compound & space group & case & functional & remark & result \\
\hline
CoAu₃C₆N₆ & P3̄1m, No. 162 & - & MS1 & - & computed energy gap 3.13 eV \\
YGe3 & Cmcm & -1% biaxial strain in the (100) plane & SevenNet-l3i5 (machine-learned potential) & - & energy difference ΔE with respect to the unstrained lattice 1.441 meV per atom; mean in-plane stress σ∥ (positive = tensile) -1.108 GPa \\
Pb2Hg2S3Se & R3m & - & MACE-MPA-0+D3(BJ) (machine-learned potential) & - & lowest optical-branch frequency at the BZ center (negative for an imaginary mode) -30.67 cm⁻¹ \\
ordered CuIn₀.₅Al₀.₅Se₂ & Ama2, No. 40 & - & HSE06 hybrid DFT & - & computed energy gap 0.34 eV \\
SnAs₄Se₇ & P3̄m1, No. 164 & in the SnSb₄Se₇ lattice & LDA (VWN) & - & N(E) within ~0.4 eV of EF 0.313 states/eV per atom \\
In₂Ga₄PSb₅ & Cm, No. 8 & - & r2SCAN meta-GGA & - & crystallographic density Dx 5.420 g/cm3; ⟨dNN⟩ 2.591 Å; length of lattice vector a 22.65 Å; unit-cell edge length b 4.361 Å; c 7.555 Å; conventional-cell β 109.5 deg \\
Eu₂H₃Cl & P3̄m1, No. 164 & under biaxial strain of +1.6% in the (0001) plane & GGA-PBEsol & - & net spin moment 2.33 μ_B/atom \\
Mg₂AgGaTe₃Se & Cm, No. 8 & Cm ordered phase, 67% dissimilar pairs & PET-OMat-S (machine-learned potential) & - & cell volume per atom 31.3 Å3/atom \\
Sr₂LaFe₃O₉ & P3̄m1, No. 164 & (0001) in-plane biaxial strain of +1%, no out-of-plane cell relaxation & PBEsol+DMFT & - & computed energy gap 0.00 eV \\
ordered Cd₂Ge₀.₅Si₀.₅O₄ & P2/m, No. 10 & - & rev-vdW-DF2 & doubtful & hole effective mass mh* harmonically averaged over directions 3.376 m_e \\
Fe₃RhPt₂ & P3m1, No. 156 & in the Ru₃RhPt₂ lattice & r2SCAN meta-GGA & - & ⟨dNN⟩ 2.627 Å; average nearest-neighbor distance at the 12-coordinate Fe site 2.669 Å \\
SrCuSb & P6₃/mmc, No. 194 & in the CaCuSb lattice & r2SCAN meta-GGA & - & ⟨dNN⟩ 2.805 Å; average nearest-neighbor distance at the 12-coordinate Sr site 3.290 Å \\
CoRuAg16 & C2/m & - & GGA-PBEsol & doubtful & net spin moment 0.06 μ_B/atom \\
BaCaSbBr & R3̄m, No. 166 & - & GGA-PBEsol & - & bulk modulus 31 GPa \\
Y₂Sc₂InN₅ & C2/m, No. 12 & - & AM05 & - & energy per atom referenced to the Imm2 atomic arrangement -6.365 meV per atom \\
W2TiS5Te & Cm & +1% biaxial strain in the (001) plane, other dimensions held & GFN1-xTB (tight binding) & doubtful: it relaxed to a cell whose proportions differ from the given one's by over 8% & energy difference ΔE with respect to the unstrained lattice 1.793 meV per atom; mean in-plane stress σ∥ (positive = tensile) 1.592 GPa \\